DFT results

transition-state theory on r²SCAN+rVV10 predicts that the reaction O-H* + MoCl5 → O-MoCl4* + HCl at a full inhibitor layer of methanesulfonic acid (bound by MeSO3H + OH* → CH3SO3* + H2O; 3.4 per nm²) on amorphous SiO2 with 4.1 OH per nm² (1.45 nm² cell, gas at 10 Pa) (remark: not checked against measurements; a higher saddle may lie on the way; one patch of a glass that a learned potential made; the slab has a lower form; with estimated vibrations) has a log10 of the pre-exponential factor for the reaction from the adsorbed state in s⁻¹ at 400 °C of 13.2 and a log10 of the first-order rate constant for reaction of the adsorbed species, in s⁻¹, at 400 °C of -7.1. transition-state theory on r²SCAN+rVV10 gives the reaction [C4H9S]* + MoOCl4 → Cl* + [C4H9S]MoOCl3* at a full inhibitor layer of butanethiol (bound by BuSH → C4H9S* + ½ H2; 5.9 per nm²) on bare Mo(110) (1.54 nm² cell, gas at 10 Pa) (remark: not checked against measurements; each molecule is taken to wait as the bound ion; from a constrained structure, not a true saddle; the adsorbed precursor is ionized, so this holds only at about one per cell; the top may be a constrained point on the way into the layer; with estimated vibrations) a log10 of the pre-exponential factor for the reaction from the adsorbed state in s⁻¹ at 400 °C of 12.2 and a log10 of the first-order rate constant for reaction of the adsorbed species, in s⁻¹, at 400 °C of -3.7. transition-state theory on r²SCAN+rVV10 gives the reaction [C6H6N]* + Ru(tmm)(CO)3 → [C6H6N]Ru(tmm)(CO)2* + CO (Ru(tmm)(CO)3 = tricarbonyl(trimethylenemethane)ruthenium) at a full inhibitor layer of aniline (bound by aniline + OH* → C6H6N* + H2O; 3.9 per nm²), less one molecule per cell, on amorphous Ta2O5 with 4.7×10¹⁴ OH/cm² (A = 1.27 nm², P = 10 Pa) (remark: not checked against measurements; from a constrained structure, not a true saddle; one patch of a glass that a learned potential made; the slab has a lower form; with estimated vibrations) a log10 of the pre-exponential factor for the reaction from the adsorbed state in s⁻¹ at 250 °C of 12.3 and a log10 of the first-order rate constant for reaction of the adsorbed species, in s⁻¹, at 250 °C of -10.0. transition-state theory on r²SCAN+rVV10 predicts that the reaction O-[C6H11]* + Ru(EtCp)2 → O-Ru(EtCp)* + [C6H11]EtCp (Ru(EtCp)2 = bis(ethylcyclopentadienyl)ruthenium) at a full inhibitor layer of 3-hexyne (bound by hexyne + H* → C6H11*; 2.5 per nm²) on amorphous HfO2 with 6.7×10¹⁴ OH/cm² (A = 1.19 nm², P = 10 Pa) (remark: not checked against measurements; an unconfirmed saddle; one patch of a glass that a learned potential made; with estimated vibrations) has a log10 of the pre-exponential factor for the reaction from the adsorbed state in s⁻¹ at 250 °C of 12.5 and a log10 of the first-order rate constant for reaction of the adsorbed species, in s⁻¹, at 250 °C of -22.1. transition-state theory on r²SCAN+rVV10 predicts that the reaction Hf(NMe2)4 → Hf(NMe2)3* + NMe2* (Hf(NMe2)4 = tetrakis(dimethylamido)hafnium) at a full inhibitor layer of butanethiol (bound by BuSH → C4H9S* + ½ H2; 5.4 per nm²), less one molecule per cell, on bare Pt(111) (1.67 nm² cell, gas at 10 Pa) (remark: not checked against measurements; a surface atom is drawn up, over an unknown barrier; an unconfirmed saddle; the inhibitors move aside, over an unknown barrier; with estimated vibrations) has a log10 of the pre-exponential factor for the reaction from the adsorbed state in s⁻¹ at 250 °C of 7.9 and a log10 of the first-order rate constant for reaction of the adsorbed species, in s⁻¹, at 250 °C of -16.6. transition-state theory on r²SCAN+rVV10 gives the reaction [C4H9S]* + AlMe3 → Me* + [C4H9S]AlMe2 (AlMe3 = trimethylaluminium) at a full inhibitor layer of butanethiol (bound by BuSH → C4H9S* + ½ H2; 6.1 per nm²), less one molecule per cell, on clean (111) surface of copper (A = 1.48 nm², P = 10 Pa) (remark: not checked against measurements; with estimated vibrations) a log10 of the pre-exponential factor for the reaction from the adsorbed state in s⁻¹ at 250 °C of 13.1 and a log10 of the first-order rate constant for reaction of the adsorbed species, in s⁻¹, at 250 °C of 0.8. transition-state theory on r²SCAN+rVV10 predicts that the reaction [C2H3O2]* + Ru(tmm)(CO)3 → [C2H3O2]Ru(tmm)(CO)2* + CO (Ru(tmm)(CO)3 = tricarbonyl(trimethylenemethane)ruthenium) at a full inhibitor layer of acetic acid (bound by AcOH + OH* → C2H3O2* + H2O; 5.7 per nm²), less one molecule per cell, on (0001) surface of wurtzite CoO bearing 5.7 bridging OH groups per square nanometre, representing cobalt native oxide (A = 1.40 nm², P = 10 Pa) (remark: not checked against measurements; an unconfirmed saddle; with estimated vibrations) has a log10 of the pre-exponential factor for the reaction from the adsorbed state in s⁻¹ at 250 °C of 12.4 and a log10 of the first-order rate constant for reaction of the adsorbed species, in s⁻¹, at 250 °C of -14.9. transition-state theory on r²SCAN+rVV10 gives the reaction [C2H3O2]* + WF6 → F* + [C2H3O2]WF5* at a full inhibitor layer of acetic acid (bound by AcOH → C2H3O2* + ½ H2; 5.6 per nm²) on clean TiN(100) (A = 1.78 nm², P = 10 Pa) (remark: not checked against measurements; an unconfirmed saddle; its electronic state is in doubt; the adsorbed precursor is ionized, so this holds only at about one per cell; with estimated vibrations) a log10 of the pre-exponential factor for the reaction from the adsorbed state in s⁻¹ at 400 °C of 10.9 and a log10 of the first-order rate constant for reaction of the adsorbed species, in s⁻¹, at 400 °C of 6.4. transition-state theory on r²SCAN+rVV10 gives the reaction Hf(NEtMe)4 → Hf(NEtMe)3* + NEtMe* (Hf(NEtMe)4 = tetrakis(ethylmethylamido)hafnium) at a full inhibitor layer of acetic acid (bound by AcOH → C2H3O2* + ½ H2; 7.4 per nm²) on clean (110) surface of tungsten (A = 1.48 nm², P = 10 Pa) (remark: not checked against measurements; a surface atom is drawn up, over an unknown barrier; from a constrained structure, not a true saddle; the inhibitors move aside, over an unknown barrier; with estimated vibrations) a log10 of the pre-exponential factor for the reaction from the adsorbed state in s⁻¹ at 250 °C of 9.6 and a log10 of the first-order rate constant for reaction of the adsorbed species, in s⁻¹, at 250 °C of -60.3. transition-state theory on r²SCAN+rVV10 predicts that the reaction NH2* + APTES → C9H22NO3Si* + NH3 (APTES = (3-aminopropyl)triethoxysilane) on amorphous Si3N4 with 4.3 NH2 and 4.3 NH per nm² (1.16 nm² cell, gas at 10 Pa) (remark: this method missed its lab check on sticking probabilities; crowded by its periodic images; its edge-sharing tetrahedra may be unusually reactive; one patch of a glass that a learned potential made; the slab has a lower form; with estimated vibrations) has a log10 of the pre-exponential factor for the reaction from the adsorbed state in s⁻¹ at 250 °C of 13.9 and a log10 of the first-order rate constant for reaction of the adsorbed species, in s⁻¹, at 250 °C of -2.0. transition-state theory on r²SCAN+rVV10 predicts that the reaction MoCl5 → MoCl5* (between the inhibitors) at a full inhibitor layer of butanal (bound by butanal → C4H7O* + ½ H2; 3.8 per nm²) on clean (0001) surface of ruthenium (A = 1.57 nm², P = 10 Pa) (remark: not checked against measurements; from a constrained structure, not a true saddle; the adsorbed precursor is ionized, so this holds only at about one per cell; the top may be a constrained point on the way into the layer; with estimated vibrations) has a log10 of the pre-exponential factor for the reaction from the adsorbed state in s⁻¹ at 400 °C of 12.2 and a log10 of the first-order rate constant for reaction of the adsorbed species, in s⁻¹, at 400 °C of 11.5. transition-state theory on r²SCAN+rVV10 predicts that the reaction MoF6 → MoF5* + F* (opening one of the surface's Si-N bonds) on amorphous Si2N2O (1.7 NH2/nm², 3.4 OH/nm², 3.4 NH/nm²) (A = 1.18 nm², P = 10 Pa) (remark: this method missed its lab check on sticking probabilities; a higher saddle may lie on the way; includes a surface proton's move; its edge-sharing tetrahedra may be unusually reactive; one patch of a glass that a learned potential made; the slab has a lower form; with estimated vibrations) has a log10 of the pre-exponential factor for the reaction from the adsorbed state in s⁻¹ at 250 °C of 13.1 and a log10 of the first-order rate constant for reaction of the adsorbed species, in s⁻¹, at 250 °C of -1.5. transition-state theory on r²SCAN+rVV10 gives the reaction AlMe2(OiPr) → AlCH3* + CH3* + C3H7O* (in which further bonds part too; AlMe2(OiPr) = isopropoxodimethylaluminium) on bare Co(0001) (0.84 nm² cell, gas at 10 Pa) (remark: this method missed its lab check on sticking probabilities; a higher saddle may lie on the way; a lower path may exist; other bonds change too; with estimated vibrations) a log10 of the pre-exponential factor for the reaction from the adsorbed state in s⁻¹ at 250 °C of 12.1 and a log10 of the first-order rate constant for reaction of the adsorbed species, in s⁻¹, at 250 °C of 5.1. transition-state theory on r²SCAN+rVV10 predicts that the reaction Hf(NO3)4 → Hf(NO3)3* + NO3* on amorphous Al2O3 with 7.2 OH per nm² (1.11 nm² cell, gas at 10 Pa) (remark: this method missed its lab check on sticking probabilities; a lower path may exist; includes a surface proton's move; one patch of a glass that a learned potential made; other bonds change too; the slab has a lower form; with estimated vibrations) has a log10 of the pre-exponential factor for the reaction from the adsorbed state in s⁻¹ at 250 °C of 13.0 and a log10 of the first-order rate constant for reaction of the adsorbed species, in s⁻¹, at 250 °C of -4.1. transition-state theory on r²SCAN+rVV10 predicts that the reaction O-H* + MoCl5 → O-MoCl4* + HCl at a full inhibitor layer of butanethiol (bound by BuSH + OH* → C4H9S* + H2O; 2.7 per nm²), less one molecule per cell, on amorphous TiO2 with 4.1×10¹⁴ OH/cm² (A = 1.46 nm², P = 10 Pa) (remark: not checked against measurements; from a constrained structure, not a true saddle; one patch of a glass that a learned potential made; the true top may be higher; with estimated vibrations) has a log10 of the pre-exponential factor for the reaction from the adsorbed state in s⁻¹ at 400 °C of 13.2 and a log10 of the first-order rate constant for reaction of the adsorbed species, in s⁻¹, at 400 °C of 2.4. transition-state theory on r²SCAN+rVV10 predicts that the reaction Hf(NMe2)4 → Hf(NMe2)3* + NMe2* (Hf(NMe2)4 = tetrakis(dimethylamido)hafnium) at a full inhibitor layer of aniline (bound by aniline → C6H6N* + ½ H2; 4.3 per nm²) on clean NiAl(110) (A = 0.92 nm², P = 10 Pa) (remark: not checked against measurements; from a constrained structure, not a true saddle; its electronic state is in doubt; the inhibitors move aside, over an unknown barrier; with estimated vibrations) has a log10 of the pre-exponential factor for the reaction from the adsorbed state in s⁻¹ at 250 °C of 8.5 and a log10 of the first-order rate constant for reaction of the adsorbed species, in s⁻¹, at 250 °C of -36.0. transition-state theory on r²SCAN+rVV10 predicts that the reaction O-H* + Ru(EtCp)(NC4H4) → O-Ru(NC4H4)* + EtCpH (Ru(EtCp)(NC4H4) = (ethylcyclopentadienyl)(pyrrolyl)ruthenium) on Cu2O(100) model of the Cu native oxide, with 5.6 bridging OH sites per nm² (A = 1.43 nm², P = 10 Pa) (remark: this method missed its lab check on sticking probabilities; a lower path may exist; with estimated vibrations) has a log10 of the pre-exponential factor for the reaction from the adsorbed state in s⁻¹ at 250 °C of 12.7 and a log10 of the first-order rate constant for reaction of the adsorbed species, in s⁻¹, at 250 °C of -6.4. transition-state theory on r²SCAN+rVV10 predicts that the reaction O-[C3H9Si]* + Zr(NMe2)4 → O-Zr(NMe2)3* + [C3H9Si]NMe2 (Zr(NMe2)4 = tetrakis(dimethylamido)zirconium) at a full inhibitor layer of (dimethylamino)trimethylsilane (bound by SiMe3(NMe2) + H* → SiC3H9* + C2H7N; 3.0 per nm²), less one molecule per cell, on hydroxylated ZrO2(-111) in the monoclinic phase, with 4.5 bridging OH/nm² (A = 1.33 nm², P = 10 Pa) (remark: not checked against measurements; from a constrained structure, not a true saddle; the top may be a constrained point on the way into the layer; with estimated vibrations) has a log10 of the pre-exponential factor for the reaction from the adsorbed state in s⁻¹ at 250 °C of 13.1 and a log10 of the first-order rate constant for reaction of the adsorbed species, in s⁻¹, at 250 °C of -1.8.